Calculated properties

Crystal  Symmetry  Functional  Bulk modulus [GPa]
palladium silver oxide (Pd₄AgO₈)  C2/m  PBEsol  64
molybdenum niobium selenide (MoNbSe₄)  Pmma  rVV10  47
barium iridium aluminum oxide (BaIrAlO₆)  P312  MACE-MPA-0+D3(BJ) (machine-learned potential)  92
CrCo5  C2/m  MEAM (force field)  196
KGeVCl₆  P312  PBEsol  18
Cs₃RbAg₂Bi₂ intermetallic  Pm  PET-OMat-S (machine-learned potential)  12
magnesium titanium nitride (MgTi₅N₆)  C2/m  PBEsol  276
LaMnSbO₆  P312  SevenNet-l3i5 (machine-learned potential)  130